Calculated properties

Crystal & Symmetry & Functional & Result \\
\hline
Sr2PtAgSn2 & Pmc21 & r2SCAN & elastic constant C$_{44}$ 21.4 GPa; elastic constant C$_{55}$ 26.2 GPa; elastic constant C$_{66}$ 36.7 GPa \\
C$_6$TaV$_5$ & C2/m & r2SCAN & elastic constant C$_{46}$ 19.5 GPa \\
Ag$_2$FeGeS$_4$ & I-42m & r2SCAN & elastic constant C$_{11}$ 78.8 GPa; elastic constant C$_{12}$ 58.2 GPa; elastic constant C$_{13}$ 55.5 GPa; elastic constant C$_{33}$ 92.1 GPa; elastic constant C$_{44}$ 22.7 GPa; elastic constant C$_{66}$ 34.5 GPa \\
Ca$_2$LaS$_3$ & Immm & r2SCAN & elastic constant C$_{11}$ 119 GPa; elastic constant C$_{12}$ 24.6 GPa; elastic constant C$_{13}$ 59.5 GPa; elastic constant C$_{22}$ 161 GPa; elastic constant C$_{23}$ 23.4 GPa; elastic constant C$_{33}$ 120 GPa \\